Calculated properties

Compound; Case; Method; Remark; Result
the gas-phase dissociative ionization e⁻ + PhNHMe → C6H6N⁺ (SMILES [NH]c1ccccc1) + CH3 + 2 e⁻; parent molecule: N-methylaniline; PBE0-D3(BJ)//ωB97X-D3(BJ); -; thermochemical threshold energy at 0 K 11.13 eV
fourth intermediate in the aqueous cleavage of the Si-O bond of Si(OH)F2-OSiH3 (a cluster model of SiO2) by H2F3⁻; "3 further explicit waters, etchant at 1 mol/L, associative path; at this point: adduct"; ωB97M-V/SMD//B3LYP-D4; -; "Si-O Wiberg bond order (bond to the leaving group) 0.43; intrinsic atomic orbital charge on the central Si 1.99 e; intrinsic atomic orbital charge on the leaving O -0.88 e"
F-doped ZnO (P63mc, 1.39% of O sites substituted, 5.9×10²⁰ cm⁻³); neutral dopants arranged periodically, fixed undoped r2SCAN cell, without spin-orbit interaction; LAK on r²SCAN geometries; the same calculation in HSE06 missed its lab check; "theoretical change in the band gap (undoped host with as many electrons in jellium) -0.004 eV; rise of the absorption edge (undoped host with as many electrons in jellium) 0.920 eV; optical effective mass (undoped host with as many electrons in jellium) 0.398 m_e; unscreened plasma energy (undoped host with as many electrons in jellium) 1.43 eV"
tetragonal (P42/nmc) ZrO2 with Sc on 12.5% of the cation sites and Ta on 12.5% of the cation sites; stress-free, one quasi-random Zr24Sc4Ta4O64 cell; r²SCAN+rVV10; -; volume per cation site 33.34 Å³